ωB97M-V//r2SCAN+rVV10 gives AlMe2Cl adsorbed on hydroxylated wurtzite ZnO(0001), with 5.6 bridging OH per nm² (coverage 0.92 per nm², reacted: split into AlC2H6 (on O) and Cl (on Zn), 1 Al-Cl bond opened) (remark: not checked against measurements; the slab has an unscreened polarization field; counts from the monomer, though the vapour can be largely dimers; other products may be lower) an adsorption energy with surface reaction, referenced to the gas-phase molecule (exothermic negative) of -3.93 eV.